Calculated properties

Calculations on the Cu_Au defect in AuCo2S4 in No. 141 (1/4 substitution) with LDA (remark: doubtful: it includes the strain energy of another functional's geometry) yield a substitution energy of -0.6 eV. Calculations on the (110) surface of CaY4Rh5 in P4/mmm (4.8 Å film) with HSE12s (remark: doubtful: it includes the strain energy of another functional's geometry) yield a surface energy of 1.2 J/m². With HSEsol, we obtain for CoIn2 in No. 70 a calculated band gap of 0.0 eV. With WC, we obtain for the LiLuS2 (101) surface in No. 141 (9.5-Å-thick slab) an electron affinity of 3.3 eV. With PET-OMat-S (machine-learned potential), we obtain for CoPt2Cu in R-3m an elastic constant C44 of 62.69 GPa, a Poisson's ratio (Hill average) of 0.318, a longitudinal speed of sound in a polycrystal of 4.445 km/s, a transverse speed of sound in a polycrystal of 2.299 km/s and an elastic Debye temperature of 319.7 K. With r2SCAN, we obtain for C2HfMoNTi in No. 44 a lattice constant a of 3.134 Å, a lattice constant b of 4.342 Å, a lattice constant c of 9.548 Å, a density of 9.209 g/cm³, a mean distance to the nearest neighbour of 2.148 Å and a mean distance from Hf to its 6 nearest neighbours of 2.232 Å. Calculations on K substituting for Rb in Rb2MnSe2 in Ibam (1 in 12) with r²SCAN+rVV10 (remark: not the ground state) yield a net spin moment of the cell of 30 μB and a largest spin moment on one atom of 4.461 μB. Calculations on a neutral Mg-on-Al antisite in NaMg2AlS4 in I-42m (64-atom cell, from the pure elements) with PBEsol yield a formation energy of 2.0 eV. With HSE06, we obtain for the Ag2Mg6Rh (0001) surface in No. 164 (8.7-Å-thick slab) (remark: doubtful) a work function of 3.0 eV. Calculations on the Sc_Zr defect in Nb3O6Zr in No. 148 (1/4 substitution) with MS0 yield a net spin moment of the cell of 0.999 μB and a largest spin moment on one atom of 0.183 μB. With r²SCAN+SOC, we obtain for Na substituting for Al in Pt3Al in P4/mbm (1 in 8) (remark: doubtful: it includes the strain energy of another functional's geometry) a substitution energy of 2.7 eV. Calculations on BaO6SrZr2 in No. 121 with PBEsol yield a lowest optical phonon at the zone centre (negative if imaginary) of -57.43 cm⁻¹, a mean electronic relative permittivity of 4.819, a long-wavelength refractive index (mean over directions) of 2.195 and a birefringence (extraordinary less ordinary index) of 0.028. With PBEsol, we obtain for a (111) thin film of Br6Cs2Mn (thickness ≈ 12 Å, indices referred to the ordered cell) an electron affinity of 5.1 eV. Calculations on the (100) surface of In5P2As3 in I-4m2 (8.5 Å film) with HSE06 yield a mean distance to the nearest neighbour of 2.577 Å, a distance between the film's outermost nuclei of 7.130 Å and a shortest distance between two atoms of 2.520 Å. With OFR2, we obtain for ordered Ta0.25Nb1.75N in No. 156 a density of states within about 0.4 eV of the Fermi level of 0.435 states/eV per atom. With HSEsol, we obtain for the AuCuPd6Sn4 (10-10) surface in No. 164 (7.8-Å-thick slab) (remark: doubtful) a density of states within about 0.2 eV of the Fermi level of 0.345 states/eV per atom. Calculations on Cd substituting for Tl in Tl2PdHg2Cl8 in C2/m (1 in 4) with r²SCANh (remark: doubtful: a hybrid seldom loses a moment, so this one has probably kept a false state from its start) yield a calculated widest gap near the Fermi level of 0.933 eV, a calculated gap between filled and empty levels of 0.000 eV, a net spin moment of the cell of 0.001 μB and a largest spin moment on one atom of 0.373 μB. Calculations on ordered K0.25Na1.75O in No. 44 with SevenNet-0+D3(BJ) (machine-learned potential) yield a volume of 17 Å³ per atom. Calculations on the Si_Sn^{0} defect (4-fold site) in Ge2N8SiSn3 in No. 8 (28-atom simulation cell) with r2SCAN yield a mean outward shift of the defect site's first shell of neighbours of -0.189 Å and a largest shift of a host atom of 0.222 Å. With PBEsol+SOC, we obtain for the V_Se^{0} defect (5-fold site) in Co9Se8 in No. 139 (34-atom simulation cell) a density of states within about 0.4 eV of the Fermi level of 0.774 states/eV per atom, a net spin moment of the cell of 4.208 μB, a largest spin moment on one atom of 1.078 μB and a largest orbital moment on one atom, in size of 0.060 μB. With MACE-MPA-0 (machine-learned potential), we obtain for Mn3FeBC3 in Pm a formation energy of 0.0 eV per atom. Calculations on a neutral Cd vacancy (site 2 of 3) in Cd3HgTe4 in P3m1 (32-atom cell, from the pure elements) with LDA (remark: doubtful: it includes the strain energy of another functional's geometry) yield a formation energy of 2.5 eV. Calculations on Cu substituting for Sn (7-fold site) in Ru3Sn7 in Im-3m (1 in 28) with LDA (remark: doubtful: it includes the strain energy of another functional's geometry) yield a substitution energy of 2.2 eV. With LDA, we obtain for a neutral Li interstitial in As2SSe2 in R-3m (35-atom cell, from the pure elements) (remark: doubtful: it includes the strain energy of another functional's geometry) a formation energy of -0.8 eV.